crystal, symmetry, system, method, result
FeTi2S2Se2, C2/m, -, DFT (PBEsol), average volume per atom 15.6 A^3/atom
Fe2Co2PtNi, P4mm, +2.4% biaxial strain in the (001) plane, DFT (PBE), average volume per atom 12.3 A^3/atom
Al3C2Si, "P63/mmc, no. 194", -, DFT (PBEsol), elastic tensor component C33 228.6 GPa; elastic tensor component C44 41.54 GPa
Si2CGe, "P-4m2, no. 115", -, DFT (PBEsol), formation energy 0.26 eV atom⁻¹
Ga4P2AsSb, Pmm2, -, r2SCAN0, computed band gap 1.98 eV
Li2CoGeO4, "P2/m, no. 10", +1% strain applied along the [010] axis, DFT (PBEsol), net magnetic moment μ 0.38 μ_B/atom
BaPbSn2O6, "Pmm2, no. 25", -1% isotropic strain within the (100) plane, DFT (PBE), effective mass of electrons 0.22 m₀
TiNbAlC, "P-6m2, no. 187", +0.5% isotropic strain within the (0001) plane, PET-MAD-S 1.6 (machine-learned potential), average volume per atom 14.2 A^3/atom